1. AlN containing the Na–O defect complex: VASP (PBE+U) defect level (VBM = 0) 1.612 eV, log₁₀ of the hole capture coefficient Cp -9.57 cm³/s, DLTS signal peak temperature Tp 809 K, radiative electron capture coefficient 0.178 10⁻¹³ cm³/s
2. Ba impurity in a 30 nm Ga₁₈In₁₈N₃₆ layer: VASP (HSE06 on PBE+U geometries) defect level (VBM = 0) 1.116 eV, electron capture barrier height 0.000740 eV, log10(τ_SRH) -9.87 s, log₁₀ η_int at 10 A/cm² -2.44 %
3. impurity atom of antimony in the GaN lattice: VASP (PBE+U) defect level (VBM = 0) 0.8243 eV, hole capture barrier 0.306 eV, DLTS signal peak temperature Tp 472 K, Eem 2.20 eV
4. impurity atom of magnesium in the Al₁₀Ga₂₆N₃₆ lattice: VASP (PBE+U) defect level (VBM = 0) 0.4290 eV, hole capture barrier 7.92e-05 eV, log₁₀ of the hole capture coefficient Cp -4.63 cm³/s, DLTS signal peak temperature Tp 173 K